| Formula | Symmetry | Functional | Absorption cross section per unit volume of a small sphere in water from 400 to 700 nm [μm²/μm³] | Absorption cross section per unit volume of a small sphere in water from 700 to 1350 nm [μm²/μm³] |
|---|---|---|---|---|
| LaPd2 | P6/mmm | DFT (r2SCAN) | 13 | 6.0 |
| hexagonal Hf4AlGeC2 | P-6m2 | DFT (r2SCAN) | 16 | 5.3 |
| orthorhombic TmPtGe2 | Immm | DFT (r2SCAN) | 12 | 5.9 |
| Pt5GaP | P4/mmm | DFT (r2SCAN) | 10 | 2.2 |
| YSc2ZrN4 | P2/m | DFT (r2SCAN) | 4.4 | 32 |
| cubic CaY6Te8 | Fm-3m | r2SCAN+rVV10 | 6.8 | 24 |
| monoclinic Zr4ZnIn | C2/m | DFT (r2SCAN) | 13 | 5.5 |
| tetragonal Ga3Sn | I4/mmm | DFT (r2SCAN) | 3.1 | 1.1 |